Simulation summary

| Crystal | Symmetry | System | Theory | Hole effective mass (harmonic mean over directions) [m_0] |
|---|---|---|---|---|
| GeSi3O8 | C2 | -2.4% biaxial strain in the (001) plane | SCAN | 2.393 |